| formula | symmetry | method | remark | result |
|---|---|---|---|---|
| Ta2Pd | I4/mcm | PET-MAD-S 1.6 (machine-learned potential) | - | bulk modulus B 195 GPa |
| ScGaO3 | R-3 | PBEsol | without LO-TO splitting | highest optical phonon frequency at Γ 658 cm-1 |